Compound	Case	Functional	Remark	Result
Si(111), with one F on each top Si atom	etch step F2(g) → F (on a further Si) + F (on its neighbour Si and a further Si), with the surface's Si-Si parted (the first reaction of F2 near the Si-Si back bond of (*Si)2SiF2; once the site has reacted with 1 F2), 1.15 nm² cell	r²SCAN+rVV10	an adsorbed atom starts beneath the surface	ZPE correction to the activation energy from the adsorbed state -0.03 eV; difference in zero-point vibrational energy between the transition state and the separated reactants -0.01 eV; zero-point energy contribution to the adsorption energy prior to reaction 0.02 eV; ZPE(product) − ZPE(separated reactants) 0.06 eV
α-quartz SiO2(0001) with 9.7 geminal OH groups per nm²	etch step (*O)2SiF(OH) + HF(g) + H2O(g) → (*O)SiF2(OH) + *OH + H2O(g) (HF breaking the Si-O back bond, with H2O as the proton's relay), 1.44 nm² cell	r²SCAN+rVV10	the saddle covers only a later part of the step	ZPE correction to the activation energy from the adsorbed state 0.05 eV; difference in zero-point vibrational energy between the transition state and the separated reactants 0.23 eV
bare silicon (001) wafer surface, 2×1 reconstructed	reaction AsH3(g) → AsH2* + H* (dissociative adsorption) at neighbouring atoms of two dimers in one row (bare Ge and bare Ge), 2.36 nm² cell	r²SCAN+rVV10	-	ZPE correction to the activation barrier, relative to the adsorbed state -0.10 eV; change in the transition-state energy on including ZPE, versus separated reactants -0.03 eV; ZPE contribution to the adsorption energy of the precursor state before reaction 0.07 eV